Computed values

intermetallic NiRu2 [P-3m1]
functional: HSEsol
calculated band gap: 0.0 eV

intermetallic ScZrAl [I4mm]
functional: PBEsol
lattice constant a: 3.146 Å
lattice constant c: 12.32 Å
density: 4.443 g/cm³
mean distance to the nearest neighbour: 2.959 Å